[DFT (LDA)] Al₂FeInRh₄ (P4/mmm, #123) (remark: not the ground state): DOS near EF (about ±0.2 eV) = 0.654 states/eV per atom, spin polarization ratio near the Fermi energy = -64.27 %, highest spin moment of any atom = 3.078 μB
[hybrid DFT (HSE06)] Na₂SbScTe₄ (P2/m, #10) (remark: doubtful: it includes the strain energy of another functional's geometry): E_f = -0.95 eV/atom
[LAK] Be4FePb (F-43m): E_f = 0.59 eV/atom
[EAM (force field)] AuPt₄Ti₅ (P4/mmm, #123): VRH shear modulus G = 31.75 GPa, isotropic Young's modulus in the Voigt–Reuss–Hill (VRH) scheme = 88.80 GPa, stiffness matrix element C11 = 197.3 GPa, stiffness matrix element C12 = 96.24 GPa, stiffness matrix element C13 = 137.3 GPa, stiffness matrix element C33 = 181.8 GPa
[DFT (PBEsol)] ScTiRu6B (P42/mmc): R at 589 nm = 59.76 %, k (589 nm) = 3.835, real part of the complex refractive index at 193 nm = 1.088, k (193 nm) = 2.211
[PET-OMat-S (machine-learned potential)] Cd₄Se₇Sn₄Te (Pmm2, #25): average volume per atom = 32.3 A^3/atom
[WC] CrCuS₃Sr (P2₁/m, #11), up-down-up-down spin configuration: calculated E_gap = 0.31 eV
[PET-MAD-S 1.6 (machine-learned potential)] Ba₂Mg₅Si₃ (P4mm, #99): stiffness matrix element C44 = 37.34 GPa, Poisson's ratio (Voigt–Reuss–Hill average) = 0.179, isotropic aggregate VP = 5.220 km s⁻¹, aggregate shear-wave velocity VS = 3.263 km s⁻¹, Debye temperature from elastic constants = 363.6 K
[BEEF-vdW] HfMgNi₄ (F4̄3m, #216): softest optical mode frequency at q = 0 (negative if unstable) = 99.79 cm⁻¹
[hybrid DFT (HSE06)] LaMoN₃ (P2₁/m, #11), under biaxial strain of +2% in the (001) plane: maximum first-shell bond length around lanthanum = 2.579 Å
[DFT (PBEsol)] I₄In₂Sn (C2/m, #12): E_f = -0.59 eV/atom
[rVV10] AuCu3-type Al₃Pu, under biaxial strain of +1.5% in the (001) plane (remark: doubtful: the result may have an error that comes from the set-up or the analysis): highest spin moment of any atom = 4.884 μB